Simulation summary

Pt5Se9Te (P3m1), neutral Se vacancy (site 2 of 9), 60-atom cell, from the pure elements
functional: HSE06+D3(BJ)
remark: doubtful: it includes the strain energy of another functional's geometry
energy of formation: 2.7 eV

CsRbTeF6 (P3), neutral interstitial F, 27-atom cell, from the pure elements
functional: DFT-PBEsol
energy of formation: -1.0 eV

Al8PAs5Sb2 (Pm), neutral interstitial Al, 48-atom cell, from the pure elements
functional: DFT-r2SCAN
remark: doubtful
energy of formation: 3.3 eV

BaMg8Al4 (I4/mmm), neutral interstitial Ba, 52-atom cell, from the pure elements
functional: PET-MAD-S 1.6 (machine-learned potential)
energy of formation: 2.9 eV